We ran r2SCAN meta-GGA on trigonal potassium rhodium vanadium oxide K₃RhV₂O₈ (No. 164) and found that its calculated band-gap energy is 1.8 eV.
We ran r2SCAN+rVV10 on monoclinic lead tin chloride PbSnCl₄ (No. 14) and found that its calculated band-gap energy is 2.8 eV.